Calculated properties

Calculations on 1L-NbOBr2 in the NbOI2-type phase (initialized with a polar distortion and relaxed) with r2SCAN+rVV10 (remark: this method missed its lab check) yield a polar displacement of the metals along the metal-oxygen chain axis of 0.112 Å.